- Y2GeCl2, neutral Cl_Ge center in a sheet, 45-atom host supercell, chemical potentials taken from the elemental phases: vdW-DF3-opt1 (remark: doubtful: it includes the strain energy of another functional's geometry) energy of formation -1.41 eV
- NaMgSb (sodium magnesium antimonide) [P4/nmm], (001) slab, slab thickness = 7.6 Å: r²SCAN average distance from each atom to its closest neighbor 3.068 Å, extent of the slab's atomic coordinates along the surface normal 5.153 Å, separation of the closest pair of atoms 2.910 Å
- Mn2Ga2Si (manganese gallium silicide), film, in (0001) orientation,, ~10 Å thick, indexed on the ordered crystal's axes: HSEsol (remark: doubtful) work function Φ 4.68 eV
- chalcopyrite BeCN2: GGA-PBEsol hole effective mass mh* harmonically averaged over directions 0.584 m0
- PbGe4O9 [C2], neutral V_O center (site 5 of 5), 28-atom host supercell, chemical potentials taken from the elemental phases: MACE-MPA-0 (machine-learned potential) energy of formation 4.01 eV
- W3SnS7Se [P3m1], neutral V_W center (site 2 of 3), 36-atom host supercell: HSE average DOS within approximately ±0.4 eV of the Fermi level 0.034 states/eV per atom
- GaAl5As4Sb2 [P2], Sn substituting for Al (site 1 of 3), 1 in 10: PET-OMAD-S (machine-learned potential) ΔE_sub 0.83 eV
- CaMgSi2P4 [I-4]: GGA-PBEsol hole effective mass mh* harmonically averaged over directions 0.499 m0
- Ba2CaNbO6 (barium calcium niobium oxide) [C2/m], (010) slab, slab thickness = 5.9 Å: MACE-MPA-0 (machine-learned potential) specific surface energy 0.85 J/m2
- In2AlPAs2 [P1], Si_Al center (next to 4 As), 1 of 4 replaced: r²SCAN lattice parameter a 4.182 Å, unit cell dimension b 7.220 Å, c-axis lattice parameter 11.00 Å, ⟨dNN⟩ (dopant site, 4-fold coordination) 2.422 Å, relative change in volume per atom 0.391 %
- K2MgGeSe4 [I-42m]: HSE volume per atom 27.5 A^3/atom
- Mo2VReTe8 (molybdenum vanadium rhenium telluride) [Imm2], neutral Re_Mo center, 24-atom host supercell, chemical potentials taken from the elemental phases: LDA (remark: doubtful: it includes the strain energy of another functional's geometry) energy of formation 1.70 eV
- Ba4BiSe2 [I41/amd], P substituting for Se, 1 in 8: vdW-DF2 average DOS within approximately ±0.4 eV of the Fermi level 0.635 states/eV per atom
- Zr6N6TeS2 [P-31m]: WC (remark: doubtful: the gap is so narrow that the bands may be inverted) average electron effective mass 0.42 m0
- Sr3Cu2Ge3 [Cmcm]: AM05 average DOS within approximately ±0.4 eV of the Fermi level 0.498 states/eV per atom
- Pd6AuAg [P4/mmm], neutral Pd vacancy (next to 4 Ag and 8 Pd), 32-atom cell, from the pure elements: r²SCAN energy of formation 1.21 eV
- Mn-Pd-Al compound MnPdAl2 [P4/mmm], neutral Mn_Pd center, 32-atom host supercell, chemical potentials taken from the elemental phases: vdW-DF-cx (remark: doubtful: it includes the strain energy of another functional's geometry) energy of formation 1.75 eV
- Mn-Ni-Cd compound MnNi6Cd [P4/mmm]: r²SCAN magnetization M 0.83 Bohr magnetons per atom
- (100)-oriented GaAl4As3Sb2 surface [I-4m2], slab thickness = 6.2 Å: r²SCAN CBM depth below vacuum 4.91 eV
- I [Cmcm], neutral V_I center (site 2 of 2), 32-atom host supercell, chemical potentials taken from the elemental phases: rVV10 (remark: doubtful: it relaxed to a cell whose proportions differ from the given one's by over 8%) energy of formation 0.93 eV
- Sn2ZrF8 (tin zirconium fluoride) [C2/m], Bi_Sn center, 1 of 6 replaced: BEEF-vdW cell spin magnetic moment 1 Bohr magnetons
- SrCrF4 [I4/mcm]: HSE calculated largest spacing between adjacent energy levels near the Fermi level 4.308 eV, calculated ε(lowest unoccupied) − ε(highest occupied) 4.308 eV, highest spin moment of any atom 3.290 Bohr magnetons
- rhombohedral perovskite KNbO3, In_Nb center, 1 of 7 replaced: GGA-PBEsol lattice parameter a 5.694 Å, c-axis lattice parameter 6.983 Å, ⟨dNN⟩ (dopant site, 6-fold coordination) 2.136 Å, relative change in volume per atom 1.883 %
- ordered PbS0.5Te0.5 [R3m]: r2SCAN+rVV10+SOC calculated smallest direct gap 0.910 eV
- HgZn2S3 (mercury zinc sulfide) [Imm2], (100) slab, slab thickness = 3.9 Å: HSE CBM depth below vacuum 3.40 eV
- Eu2Ag2PAs [P-6m2]: GGA-PBEsol spin polarization near the Fermi level 97.40 %, highest spin moment of any atom 6.576 Bohr magnetons
- Ga3As2Sb [P-4m2]: HSE calculated largest spacing between adjacent energy levels near the Fermi level 0.792 eV, calculated ε(lowest unoccupied) − ε(highest occupied) 0.792 eV
- ordered Nb2Se0.75S0.25 [I4mm]: r2SCAN+D3(BJ) volume per atom 18.3 A^3/atom
- TaVMo2S6Se2 [Pm]: rev-vdW-DF2 formation energy per atom -0.99 eV/atom
- LaCu2GeSi [I4mm], Sb_Si center, 1 of 5 replaced: r²SCAN average DOS within approximately ±0.4 eV of the Fermi level 0.240 states/eV per atom
- Ba2MgAl7 [P-4m2], neutral Al vacancy (site 1 of 5), 30-atom cell, from the pure elements: r2SCAN+SOC (remark: doubtful: it includes the strain energy of another functional's geometry) energy of formation 2.21 eV
- Zr4PN2 [Cmcm], neutral P vacancy, 28-atom cell, from the pure elements: GGA-PBEsol energy of formation 3.44 eV